First-principles data

1. Hf4ZrZn5 (space group P4/mmm): DFT (r2SCAN) average Bader charge of Hf 1.07 e, average Bader charge of Zr 1.08 e, average Bader charge of Zn -1.07 e
2. Y4AuSe2S (space group P2/m): DFT (r2SCAN) ρλ along the worst axis 30.9 ×10⁻¹⁶ Ω m²
3. intermetallic EuLuPd2 (space group P4/mmm, No. 123): DFT (r2SCAN) closest Lu–Pd contact distance 2.90 Å, closest Eu–Pd contact distance 3.20 Å
4. vanadium chromium silicide VCrSi4 (space group P2, No. 3): DFT (r2SCAN) E_form -0.3 eV per atom